hydroxylated wurtzite ZnO(0001), with 5.6 bridging OH per nm², surface Zn atom (bonded to 5 O, and to Cl of the adsorbate; 1.0 Å below the adsorbate-free surface's top heavy atom) beside intact adsorbed BCl3, coverage 0.92 per nm²
functional: r²SCAN ΔSCF on r²SCAN+rVV10 geometries
remark: its lab check passed, but had no case like this; the slab has an unscreened polarization field; the slab's own field lowers the top's lines by roughly 0.2 eV against the substrate's; at best metastable, as a reacted form is lower; a bond of the surface opens
core-level Zn 2p3/2 binding-energy shift (relative to the substrate's own line): 0.00 eV
initial-state part of the Zn 2p3/2 shift (relative to the substrate's own line): -0.43 eV